Computed values

formula	symmetry	system	theory	remark	result
ruthenium aluminide	Pm-3m	isolated 1.9 nm thick (110) slab, 9 atomic layers, with 7.9 H atoms/nm² adsorbed in an ordered layer on the top face, 300 K, current along [1-10]	DFT (r2SCAN)	not checked against measurements; a slightly lower magnetic state may exist; for the clean film: magnetic here, unlike the bulk, perhaps spuriously; for the clean film: functionals differ widely on its moments	ballistic conductance ratio G/G_clean (same crystallographic direction) 0.937
gas-phase ligand-exchange reaction Pt(CH2CHCH2)2 + SiH2Cl2 → Pt(CH2CHCH2)Cl + SiH2ClCH2CHCH2	-	-	transition-state theory with Eckart tunneling on r²SCAN-D4//ωB97X-D3(BJ)	not checked against measurements	decadic logarithm of the reaction rate constant in cm³ per molecule per second at 100 °C in the high-pressure limit -26.2; decadic logarithm of the reaction rate constant in cm³ per molecule per second at 200 °C in the high-pressure limit -23.9; decadic logarithm of the reaction rate constant in cm³ per molecule per second at 300 °C in the high-pressure limit -22.4; decadic logarithm of the reaction rate constant in cm³ per molecule per second at 400 °C in the high-pressure limit -21.3
amorphous InGaZnO4 of low density (5.53 g/cm³)	-	Zn atom (bonded to 4 O at 1.85 to 2.06 Å), defect-free, quenched sample 7	DFT (r2SCAN)	such values missed their lab check; a learned potential made the glass	electric quadrupole interaction constant C_Q(⁶⁷Zn) -26.0 MHz; quadrupolar asymmetry 0.61
amorphous SiO2 with 4.1 OH per 100 Å² of surface	-	reaction O-H* + Ru(PhEt)(Et-chd) → O-Ru(PhEt)(Et-chd·H)* (Ru(PhEt)(Et-chd) = (1-ethyl-1,4-cyclohexadiene)(ethylbenzene)ruthenium) at a full inhibitor layer of bis(dimethylamino)dimethylsilane (bound by SiMe2(NMe2)2 + H* → SiC4H12N* + C2H7N; 2.1 per nm²), 1.45 nm² cell	optB88-vdW//r²SCAN+rVV10	not checked against measurements; a structure isn't fully relaxed; from a constrained structure, not a true saddle; includes a rearrangement of the surface; one patch of a glass that a learned potential made; the slab has a lower form	energy of the transition state with respect to the separated reactants 2.83 eV; transition-state energy relative to the adsorbed state 4.04 eV; ETS(inhibited) − ETS(uninhibited), each at its best site 3.99 eV
shorted PbZr0.5Ti0.5O3-based FeCAP (P4mm phase, (001) orientation) with Ag(001) electrodes	-	17 cation planes thick, ending in (Zr,Ti)O2, ordered alloy, fcc Ag strained to fit the film, abrupt single-domain model, planes counted from the interface that the polarization points away from	r²SCAN+rVV10	not checked against measurements	out-of-plane polar cation–anion displacement in cation layer 1 0.34 Å; out-of-plane polar cation–anion displacement in cation layer 2 0.34 Å; out-of-plane polar cation–anion displacement in cation layer 3 0.31 Å; out-of-plane polar cation–anion displacement in cation layer 4 0.40 Å; out-of-plane polar cation–anion displacement in cation layer 5 0.31 Å; out-of-plane polar cation–anion displacement in cation layer 6 0.40 Å
Os	P63/mmc	I2 stacking fault on (0001), under 3% compressive strain along the plane's normal, counting the work against that constant stress	DFT (r2SCAN)	not checked against measurements	planar fault energy 1046 mJ/m²
divanadium nitride	P-31m	cobalt interstitial defect	PBEsol on r²SCAN geometries	not checked against measurements	dissolution energy of Co, referenced to bulk Co 3.29 eV
a free-standing (110) film of 8 cation layers cut from cubic (Fm-3m) HfO2	-	bare	r²SCAN+rVV10	not checked against measurements; the film left that phase as it relaxed, and what it became depends on the search	excess normal force per unit width per face along the 5.04 Å cell edge (positive in tension) -12.14 N/m; excess in-plane normal force per unit width per face perpendicular to the 5.04 Å cell edge (positive in tension) 9.25 N/m; magnitude of the excess shear stress per face along the 5.04 Å cell edge 0.05 N/m
the gas-phase protolysis HfCl4 + HCOOH → Hf(HCOO)Cl3 + HCl	-	-	ωB97X-D3(BJ)	-	r_Hf–O (new bond in product 1) 2.16 Å; Mayer bond index for the Hf-O bond formed in the first product 1.11; charge on Hf in the first product from Hirshfeld population analysis 0.69 e; H–Cl internuclear separation for the new bond in the second-listed product 1.28 Å; MBO of the newly formed H–Cl bond in product 2 0.99
reaction Si2H6* → SiH3SiH2* + H* on Si-terminated CoSi2(111) precovered with 6.3 CH2CHCH2 per nm²	-	1.12 nm² cell	rev-vdW-DF2	this method missed its lab check on clean surfaces' barriers; the surface itself rearranges; the layer rearranges into a higher form than its reference, and a lower one may exist; the search may have missed a lower arrangement of the layer; the barrier may be too low, as DFT didn't follow the whole path; a lower path may have been missed	activation barrier for the back reaction starting from separately adsorbed products 1.25 eV
two-atom system of uncharged V and Xe in free space	-	lowest electronic state found, spin-unrestricted	scalar-relativistic ωB97M-V	unlike r2SCAN's	net number of unpaired electrons at 1.6 Å 3; net number of unpaired electrons at 1.8 Å 3; net number of unpaired electrons at 2 Å 3; net number of unpaired electrons at 2.2 Å 3; net number of unpaired electrons at 2.4 Å 3; net number of unpaired electrons at 2.6 Å 3
titanium aluminide	P4/mmm	isolated 0.46 nm thick (111) slab, indices of the four-atom cell, 2 atomic layers	RPBE on rescaled r²SCAN geometries	not checked against measurements	energy ΔE above the bulk crystalline phase (T = 0 K) 0.684 eV/atom; surface excess energy based on nominal area at 0 K 1.54 J/m²
one Si atom occupying the Co lattice site 0.9 Å below the Co/Si-terminated (100) face of CoSi	-	Si relaxes off the site	rev-vdW-DF2	this method missed its lab check on pure metals	E_segr from a like site at 4.3 Å depth to this site (negative if exothermic) -1.68 eV
amorphous In-Ga-Zn oxide (In:Ga:Zn = 4:1:1)	-	H atom (neighbours In at 1.82 Å (which has 5 O), In at 2.12 Å (5 O), Zn at 2.24 Å (4 O); nearest O at 2.36 and 2.51 Å) at interstitial H (charge -1; as H on metal; nearest metals In at 1.8 Å, In at 2.1 Å, Zn at 2.2 Å, Zn at 2.8 Å and Ga at 3.0 Å)	HSE06 on r²SCAN geometries	such values missed their lab check, which had only other elements; a learned potential made the glass; the structure isn't a minimum in HSE06; usually not the lowest form at this charge	²H quadrupole coupling constant C_Q 0.058 MHz; quadrupolar asymmetry 0.28
amorphous oxide of Ga and Zn in the atomic ratio 1:2	-	O atom (neighbours Ga at 1.83 Å (which has 3 O), Zn at 1.95 Å (4 O), Zn at 2.01 Å (4 O); 3.25 Å from the defect) at an O vacancy (charge +1; the missing O was bonded to 1 Ga and 3 Zn; nearest metals Ga at 1.7 Å, Zn at 1.8 Å, Zn at 2.6 Å, Zn at 2.6 Å and Zn at 3.5 Å)	LAK on r²SCAN geometries	a learned potential made the glass; this form is never the stable one in HSE06	spin-up minus spin-down s-electron count in the atomic PAW sphere 0.005 electrons; p-electron spin moment of the atom within its PAW sphere 0.065 electrons
bare W(110)	-	reaction SiH3(NiPr2) → SiH3* + NiPr2* (SiH3(NiPr2) = (diisopropylamino)silane) at a full inhibitor layer of butanethiol (bound by BuSH → C4H9* + S* + ½ H2; 2.7 per nm²), 1.48 nm² cell	r²SCAN+rVV10	an unconfirmed saddle; the inhibitors move aside, over an unknown barrier	q_Bader of the reacting Si atom at the transition state 1.42 e; q_Bader of the reacting N atom at the transition state -1.12 e
copper dialuminide	I4/mcm	fluorine interstitial defect, most stable site, F next to 2 Al, F taken from F2 gas	PBEsol on rescaled r²SCAN geometries	not checked against measurements	dissolution energy neglecting zero-point vibrations -2.88 eV; E_sol incl. r2SCAN ZPE -2.85 eV
amorphous Ta2O5 with 4.7 OH per 100 Å² of surface	-	reaction [C2H5O]* + Hf(NMe2)4 → NMe2* + [C2H5O]Hf(NMe2)3 (Hf(NMe2)4 = tetrakis(dimethylamido)hafnium) at a full inhibitor layer of ethanol (bound by EtOH + OH* → C2H5O* + H2O; 4.7 per nm²), less one molecule per cell,, 1.27 nm² cell	HSE06-D3(BJ)//r²SCAN+rVV10	not checked against measurements; one patch of a glass that a learned potential made; the slab has a lower form	overall reaction energy, separated reactants to separated products -0.18 eV
ruthenium	P63/mmc	brittle cleavage along a (0001) sheet of Ca solutes occupying Ru lattice sites, 3.95 Ca per nm² or 1 per 4 primitive cells of the plane, neutral cell, cut between atomic planes 2.13 Å apart	DFT (r2SCAN)	-	tensile stress across the cleavage plane when rigidly opened by 0.25 Å 25.0 GPa; tensile stress across the cleavage plane when rigidly opened by 0.45 Å 31.0 GPa; tensile stress across the cleavage plane when rigidly opened by 0.58 Å 31.7 GPa; tensile stress across the cleavage plane when rigidly opened by 0.65 Å 31.5 GPa; tensile stress across the cleavage plane when rigidly opened by 0.9 Å 28.5 GPa; tensile stress across the cleavage plane when rigidly opened by 1.4 Å 18.7 GPa
freestanding ZrO2 membrane with (100) faces and 8 cation layers, derived from the tetragonal P42/nmc polymorph	-	indexed on a 3.6 × 3.6 × 5.2 Å cell, with 1 H2O taken up on each face per 37 Å² cell	PBEsol on r²SCAN+rVV10 geometries	the same calculation in r2SCAN+rVV10 missed its lab check; it may have no barrier to the lower form; only metastable	surface energy σ (mean of both faces, relative to the crystal and free H2O at 0 K) 0.68 J/m²
Si(100)-(2×1):H with one H on each dimer atom	-	etch step (*Si)2(*SiH)SiH + Cl2(g) → (*Si)2SiHCl + *SiHCl (Cl2 breaking the Si-Si dimer bond), 1.18 nm² cell	RPBE//r²SCAN+rVV10	r2SCAN+rVV10 missed its lab check on barriers; a lower path may exist	intrinsic barrier from the adsorbed state 0.35 eV; ETS − E_separated reactants 0.50 eV; Ea,rev 3.10 eV; maximum energy climb along the reaction path, from any state to a later one 0.50 eV
gaseous Mo(O2CH)3⁻	-	quintet, anion of: tris(formato)molybdenum	ωB97X-D3(BJ)	-	ZPE correction 1.900 eV
Al2O3 film on the Al0.25Ga0.75N(0001) substrate	-	O atom (bonded to 1 Al at 1.87 Å and 2 Ga at 1.96 to 2.01 Å; 0.1 Å from the defect's centre; 1.5 Å into the Al0.25Ga0.75N from the interface at the Ga face (0001) of Al0.25Ga0.75N) at an N vacancy (charge +1; 1.5 Å into the Al0.25Ga0.75N from the interface at the Ga face (0001) of Al0.25Ga0.75N) in a stack	PBEsol ΔSCF on HSE06 geometries	atoms' shifts narrowly missed their lab check; one small model of the interface; the glass has partly ordered; includes a wider rearrangement of the stack; atoms move off their sites; includes this model's interface dipole	EB − ⟨EB⟩ for O 1s (average taken inside the amorphous Al2O3 without the defect) 0.52 eV; initial-state O 1s CLS vs. the mean line of the defect-free a-Al2O3 interior 1.63 eV; O 1s binding energy shift arising from final-state effects, relative to the average line inside the amorphous Al2O3 in the absence of the defect -1.11 eV
corundum-type gallium oxide	-	boron atom occupying a gallium lattice site	DD-RSH-CAM	the carriers may be the host's own; a charge may not be stable; the host's gap may be too wide	(4+/3+) CTL above the VBM 1.49 eV; (4+/3+) CTL below the CBM 4.41 eV
AbA BcB AbA CaC AcA polytype of 5-layer WSe2	-	sites lettered from the bottom, anions in capitals	r²SCAN+rVV10	-	in-plane lattice parameter a constrained to the monolayer value 3.303 Å
the gas-phase dissociative ionization e⁻ + CrO2I2 → CrO2I⁺ + I + 2 e⁻	-	-	B2GP-PLYP-D3(BJ)//ωB97X-D3(BJ)	not checked against measurements; the double hybrid and the other functionals disagree; includes a large, rough spin-orbit shift; a ground state's spin is unsure	thermodynamic threshold (T = 0 K) 12.99 eV
Pbca HfO2 with 3.12% Si cation-site substitution and 1.56% uncompensated O-site vacancies	-	stress-free, one quasi-random Hf31SiO63 cell	HSE06 on r²SCAN+rVV10 geometries	not checked against measurements	calculated bandgap (counting any defect levels) 3.29 eV
bare C54-TiSi2(001)	-	N atom (in N2; bonded to N) of reacted N2O (split into N2 (on Ti) and O (on Si and Ti)), coverage 0.64 per nm²	r²SCAN+rVV10	the thin slab distorts; the surface is metastable, as it has a lower form; other products may be lower	N–N bond length 1.11 Å; vertical offset Δz from the highest non-H atom of the pre-adsorption surface 3.2 Å
originally bare rutile-type TiO2(110) slab with 3.5 O nm⁻² removed and 2 Br added in place of each	-	1.15 nm² cell	r²SCAN+rVV10	sensitive to the slab's thickness	nbb,broken per simulation cell 0.0
wurtzite gallium nitride	-	titanium interstitial defect, charge +3, spin 1/2, about Cs symmetry, nucleus: Ti with 6 N at 1.83 to 2.68 Å and 5 Ga at 2.46 to 2.58 Å, part of the defect and with the most spin	hybrid DFT (HSE06)	transition-metal guests' couplings missed their lab check; the orbital term is left out, and may be large	titanium-47 axial hyperfine parameter b, defined by A∥ = a + 2b 14.8 MHz
thermal ALD of NiSi on Ni/Si-terminated NiSi(111) from Ni(CO)4, then SiH2I2	-	doses: 10 Pa for 2 s then 100 Pa for 10 s, with 5 s purges	a mean-field microkinetic model on optB88-vdW//rev-vdW-DF2 (worse than guessing on published processes)	this model missed its lab check; growth from the precursor alone may be false; the model has no sink for the precursor's carbon, so any that stays limits growth; some by-products' volatility is assumed	bottom of the ALD process temperature window, scan of 50–400 °C 225 °C
bare Cu(111) surface	-	tricarbonyl(trimethylenemethane)ruthenium adsorbed on a full inhibitor layer of ethanol (bound by EtOH → C2H5O* + ½ H2; 4.7 per nm²), 1.48 nm² cell	r²SCAN+rVV10	not checked against measurements	adsorption energy for molecular (undissociated) adsorption, negative if favorable -0.39 eV